DFT results

Compound	Space group	Case	Method	Remark	Result
α-cristobalite SiO2(101) with 4.9 single silanols per nm²	-	reaction O-SiHCl2* + OH → O-SiCl2* + H2O (hydrogen abstraction by a radical; following O-H* + SiHCl3 → O-SiHCl2* + HCl; the grafted Si is bonded to one O of the surface), 1.63 nm² cell	r²SCAN+rVV10	the saddle covers only a later part of the step; charges from the smooth valence density	net Bader charge of the reacting Si at the TS 2.79 e; net Bader charge of the reacting H at the TS 0.07 e; net Bader charge of the reacting O at the TS -1.21 e
transition state of the gas-phase ligand exchange Rh(hfac)(CO)2 + Zn(C2H5)2 → Rh(C2H5)(CO)2 + Zn(C2H5)(hfac)	-	singlet path; hfac: hexafluoroacetylacetonate	ωB97X-D3(BJ)	-	imaginary frequency magnitude 127 1/cm; rhodium–zinc interatomic distance for the additional bond joining the reactants 2.52 Å; order of the additional rhodium-zinc bond between the two reacting species from Mayer analysis 0.21; Hirshfeld partial charge summed over the first reactant's atoms -0.02 e
Al(C2H5)2F* → Al(C2H5)F* + C2H5* on aluminum-terminated D0₂₃-phase ZrAl3(110)	-	-	harmonic transition-state theory on rev-vdW-DF2	this method missed its lab check on barriers	log10 of the forward rate coefficient in s⁻¹ at 200 °C 12.5; log10 of the forward rate coefficient in s⁻¹ at 300 °C 12.5; log10 of the forward rate coefficient in s⁻¹ at 400 °C 12.5; log₁₀(k_−1/s⁻¹), reverse step, per site with θ = 1 for each reacting adsorbate, T = 300 °C 11.1; log10 of the reaction probability per incident gas molecule at 300 °C 0.0
monoclinic (P21/c) Hf0.5Zr0.5O2 with Sr on 6.25% of the cation sites and Ta on 12.5% of the cation sites	-	stress-free, one quasi-random Hf13Zr13Ta4Sr2O64 cell	LDA	not checked against measurements	orientationally averaged ε∞ 5.20
reaction Mo(C6H6)2* → Mo(C6H6)* + C6H6* on Mo/Si-terminated tetragonal MoSi2(110)	-	-	harmonic transition-state theory on optB88-vdW//rev-vdW-DF2	the same calculation in rev-vdW-DF2 missed its lab check on barriers; DFT didn't follow the whole path	log10 of the forward rate coefficient in s⁻¹ at 200 °C -0.5; log10 of the forward rate coefficient in s⁻¹ at 300 °C 1.8; log10 of the forward rate coefficient in s⁻¹ at 400 °C 3.4; log₁₀(k_−1/s⁻¹), reverse step, per site with θ = 1 for each reacting adsorbate, T = 300 °C -16.4; log10 of the reaction probability per incident gas molecule at 300 °C -6.3
amorphous oxide of In and Zn in the atomic ratio 5:1	-	In atom (bonded to 5 O and 1 H; to 5 O without the defect; 1.82 Å from the defect) at an O vacancy holding one H (charge -1; as H on metal; the missing O was bonded to 3 In; nearest metals In at 1.8 Å, In at 2.1 Å, In at 2.4 Å, In at 3.4 Å and In at 3.6 Å)	r²SCAN	not checked against measurements; a learned potential made the glass; it may ionize in a larger cell; metals trap two of the electrons, and in HSE06 such forms are almost never as stable as charge +1; without the cell's charged background, about 0.2 eV higher per unit of positive charge; with the core hole its sign may differ	initial-state chemical shift of the In 1s binding energy from its mean in the defect-free film 0.67 eV; initial-state contribution to the In 1s binding energy shift, referenced to the same atom with no defect present 0.49 eV
reaction Cu(dmap)* → Cu* + dmap* on Al/Cu-terminated θ-CuAl2(101)	-	dmap: 1-dimethylamino-2-propoxide	optB88-vdW//rev-vdW-DF2	the same calculation in rev-vdW-DF2 missed its lab check	Ea from the adsorbed reactant 0.35 eV
mono-Br-terminated Ge(111), one Br per top-layer Ge	-	etch step (*Ge)3GeBr + NH3(g) → (*Ge)3Ge(NH2) + HBr(g) (NH3 replacing Br), 1.25 nm² cell	rev-vdW-DF2//r²SCAN+rVV10	not checked against measurements	energy of adsorption before the reaction step (negative if bound) -0.14 eV
β-phase Ga2O3 (010) facet with a hydroxyl layer of 5.8 terminally bound and 5.8 bridge-bonded OH per nm²	-	C atom (in C6H18N3Ti; bonded to 3 H and N; one of 6 alike) of the adsorbed product of the step O-H* + Ti(NMe2)4 → O-Ti(NMe2)3* + HNMe2, coverage 0.73 per nm²	PBEsol ΔSCF on r²SCAN+rVV10 geometries	its lab check passed, but had no case like this; the product may have lower forms	binding energy Eb of the carbon 1s level with respect to the vacuum level of the surface without adsorbates (calibrated to one measured line) 290.46 eV
dysprosia	Ia-3	Ag(i)	r²SCAN	the guest may have taken a host atom's site; this charge state isn't settled	Bader charge of the Ag atom in charge state -2 -0.52 e
wurtzite gallium(III) nitride	-	Al(Ga)-V(N) associate, net spin 0 μB at charge +3 and 1 μB at charge +2	DD-r²SCAN	one charge is never the lowest (negative U); the pair isn't bound at some charges; such values missed their lab check	Franck–Condon shift dFC in charge state +3, from the geometry of charge state +2 0.94 eV; S (q = +3, from the q = +2 geometry) 39; effective vibrational quantum ħΩ at charge +3 along the generalized coordinate Q between charge states +3 and +2 21 meV; Franck–Condon shift dFC in charge state +2, from the geometry of charge state +3 1.03 eV; S (q = +2, from the q = +3 geometry) 39; effective vibrational quantum ħΩ at charge +2 along the generalized coordinate Q between charge states +3 and +2 24 meV
amorphous 1:4:1 indium-gallium-zinc oxide	-	Ga atom (bonded to 4 O at 1.83 to 1.89 Å), defect-free, quenched sample 7	r²SCAN	such values missed their lab check; a learned potential made the glass	gallium-71 quadrupolar coupling C_Q 7.4 MHz; quadrupolar asymmetry parameter ηQ 0.71
reaction Pt(acac)2(g) + 3/4 (CH3)3CNH2(g) → Pt(s) + 7/4 Hacac(g) + 3/4 CH3C(CH2)NH2(g) + 3/4 C2H4(g) + 1/2 CO(g)	-	Hacac: acetylacetone (enol), acac: acetylacetonate	optB88-vdW//rev-vdW-DF2	this method missed its lab check, putting depositions too far uphill	reaction energy (electronic) 0.75 eV; reaction Gibbs energy at 200 °C with all gaseous species at partial pressures of 1 bar -1.15 eV; reaction Gibbs energy at 300 °C with all gaseous species at partial pressures of 1 bar -1.50 eV; reaction Gibbs energy at 400 °C with all gaseous species at partial pressures of 1 bar -1.84 eV
gas-phase dissociation ScCl2(OtBu) → ScCl(OtBu) + Cl	-	-	PBE0-D3(BJ)//ωB97X-D3(BJ)	not checked against measurements	bond strength (BDE, 0 K) 5.21 eV
bare silicon (111) surface, 2×2 adatom–rest-atom reconstruction	-	etch step SF6(g) → 2 F (each on 1 Si) + SF4 (near the surface, with no covalent bond to it), with the surface's Si-Si parted (SF6 breaking its S-F bond), 1.54 nm² cell	r²SCAN+rVV10	not checked against measurements	forward activation barrier starting from the adsorbed reactant 0.64 eV; energy of the TS referenced to the separated reactants 0.37 eV; Eb,rev 4.68 eV; effective barrier, defined as the largest rise from any state to a later state 0.64 eV
wurtzite GaN with Be on 12.5% of the cation sites and Ge on 12.5% of the cation sites	-	stress-free, one quasi-random Ga36Be6Ge6N48 cell, single domain	GGA-PBEsol	the same calculation in r2SCAN+rVV10 missed its lab check	d33 piezoelectric coefficient 2.2 pm/V; d31 piezoelectric coefficient -1.2 pm/V; d15 piezoelectric coefficient -2.6 pm/V; piezoelectric strain coefficient d33,f of a laterally clamped film, along c 1.66 pm/V
zinc-blende-structure ZnS(110), clean	-	etch step SOCl2(g) → Cl (on 1 Zn) + SOCl (on 1 S) (SOCl2 breaking its S-Cl bond), 1.22 nm² cell	HSE06-D3(BJ)//r²SCAN+rVV10	not checked against measurements; the saddle may be that of another motion	forward activation barrier starting from the adsorbed reactant 0.33 eV; energy of the TS referenced to the separated reactants -0.45 eV; Eb,rev 0.10 eV; effective barrier, defined as the largest rise from any state to a later state 0.33 eV
gaseous Ti(GeH3)(NMe2)3	-	name: tris(dimethylamido)(germyl)titanium	ωB97M-V without VV10//ωB97X-D3(BJ)	-	dipole moment μ 4.02 D
Si dangling bond back-bonded to two Si and one O near the HfSiO4/Si(001) interface	-	0.7 Å into the Si from interface 1, the upper (001) face of Si against HfSiO4, total charge 0, reaction: Si-H + H′2 → Si-H′ + HH′	HSE	one path at one site in one model; this method missed its lab check	forward energy barrier 2.07 eV
extra oxygen atom in an interstitial position near the boundary between Al2O3 (amorphous) and In2O3(001) (bixbyite)	-	5.0 Å into the amorphous Al2O3 from interface 1, bonded to 2 Al + 1 O at charge 0, bonded to 3 Al at charge -2, Fermi level at the VBM of bixbyite In2O3, against O2 molecules	r²SCAN	one site in one model; its depth differs with its charge; not checked against measurements	formation energy, charge state -1 2.44 eV; formation energy, charge state -2 3.60 eV
amorphous 1:1:2 indium-gallium-zinc oxide	-	O atom (bonded to 2 Ga and 1 Zn; 3.69 Å from the defect) at interstitial H (charge +1; as a hydroxyl; nearest metals Ga at 2.5 Å, Zn at 2.6 Å, Ga at 2.7 Å, In at 2.7 Å and In at 2.8 Å)	r²SCAN	such values missed their lab check; a learned potential made the glass; includes a lasting rearrangement of the glass	¹⁷O quadrupole coupling constant (C_Q) 4.52 MHz; quadrupolar asymmetry parameter ηQ 0.26
reaction Ir(CH2CHCHCH2)(Cp)* → Ir(CH2CHCHCH2)* + (Cp)* on Ir(111) precovered with 5.6 CO per nm²	-	1.61 nm² cell	harmonic transition-state theory on optB88-vdW//rev-vdW-DF2	the same calculation in rev-vdW-DF2 missed its lab check on clean surfaces' barriers; any barrier to entering the layer is left out; the saddle is mainly another motion than the bond's breaking; may be too fast, as any rise to the separated fragments isn't counted	base-10 logarithm of the reaction probability per incident gas molecule at 300 °C, if not blocked by the layer -5.3
cubic boron arsenide	F-43m	vanadium substituting for B, in its lowest form at each charge	HSE	not checked against measurements	acceptor level (-/0) above Ev 1.55 eV; d(ET − EV)/dp, 0/-1 level -37 meV/GPa; pressure coefficient of the energy separation from the (0/-1) level up to the CBM 30 meV/GPa
hydroxylated m-HfO2(-111) with 2.3 terminal and 2.3 bridging OH groups per nm²	-	band of the O-H stretch of OH bonded to Hf and Ru (one mode per cell) at the reacting site after the step O-H* + Ru(EtCp)(dmpd) → O-Ru(EtCp)* + Hdmpd (dmpd = 2,4-dimethylpentadienyl), 1.3 nm² cell	r²SCAN+rVV10	not checked against measurements; the product may have lower forms	out-of-plane IR intensity per cell 2.9 km/mol
Zn2SnO4 (zinc orthostannate)	No. 91	rhenium incorporated on the tin sublattice	r²SCAN with HSE06 band edges	spin-orbit coupling matters here, and is left out; less sure for a partly filled d or f shell; the host's gap may be too narrow	triple donor level (2+/3+) above Ev 1.09 eV; triple donor level (2+/3+) below Ec 2.18 eV; double donor level (+/2+) above Ev 1.72 eV; double donor level (+/2+) below Ec 1.55 eV; donor level (0/+) above Ev 2.45 eV; donor level (0/+) below Ec 0.82 eV
isolated Mg(ads) at step B (triangular microfacet) of Cu(111)	-	-	RPBE	the same calculation in r2SCAN+rVV10 missed its lab check on metal adatoms	adsorption energy at the step foot, relative to the free atom (negative = bound) -1.854 eV
iridium monosilicide	Pnma	Os(i)	r²SCAN	not checked against measurements	dissolution energy of Os, referenced to bulk Os 2.85 eV
cobalt aluminide	Pm-3m	in biaxial tension in (111), equal strains in the plane, free along its normal	r²SCAN	-	biaxial modulus in the linear elastic regime 471 GPa
ordered Hf0.5Zr0.5O2	Pc	F(O)-Ta(Hf) associate, an ordered alloy, in its lowest form at each charge	HSE	the pair may not be bound; its two charges lie on unlike sites or axes; not checked against measurements	transition level (2-/+) above Ev 4.92 eV; d(ET − EV)/dp, +1/-2 level 9 meV/GPa; pressure coefficient of the energy separation from the (+1/-2) level up to the CBM 1 meV/GPa
I-doped 2H-MoS2 (P63/mmc, 6.25% of S sites substituted, 2.3×10²¹ cm⁻³)	-	bulk layered crystal, periodic array of neutral dopants, at the undoped r2SCAN+rVV10 lattice, no spin-orbit coupling	TASK on r²SCAN+rVV10 geometries	the same calculation in HSE06 missed its lab check; the band edge that is followed isn't the host's outermost in this method; its carriers are neither clearly free nor bound	calculated dopant-induced band-gap change ΔEg between host-derived band edges -0.245 eV
interstitial H near the interface of SiO2 on GaN(1-100)	-	3.5 Å into the amorphous SiO2 from interface 2, bonded to 1 O at charge +1, bonded to 1 Si at charge -1	HSE	one site in one model; shallow levels aren't counted; its depth differs with its charge	stable charge state at the VBM of GaN 1 e; stable defect charge state at EF = EC of GaN -1 e
C	Fd-3m	Sc on C's site, charge 0, spin 1/2, about Cs symmetry, nucleus: C with 3 C at 1.46 to 1.51 Å and 1 Sc at 1.86 Å, with the most spin, mean of 2 alike	HSE	-	A_iso(¹³C) 46.7 MHz; ¹³C anisotropic hyperfine parameter b (A∥ = a + 2b) 40.3 MHz; N↑ − N↓ in the atom's Voronoi cell 0.312 electrons; s-projected spin magnetization within the atom's PAW sphere 0.013 electrons; local p-channel spin population (PAW-sphere projection) 0.216 electrons